Calculated properties

formula; space group; case; theory; IP [eV]
Pb2OF2; P42/nmc; (100) surface, 16.3 Å film; HSE06; 7.1
Mg2Zn3S5; I-4m2; (100) surface, 3.9 Å film; HISS; 7.5
GeBiTe₃; P3̄1m; two-dimensional (2D) nanosheet, 2 layers; HSE06+D3(BJ); 5.4
ordered Ge₀.₇₅Si₀.₂₅(001) surface; P2₁/m; 13.0 Å film, hydrogen-capped; LDA; 4.4